BiBeCl5 (space group C2/m) was studied in r²SCAN+rVV10, where its volume equals 27.5 Å³/atom.
Within r2SCAN, CdInAlTe4 (space group No. 7) is found to have an energy of formation of -0.54 eV/atom.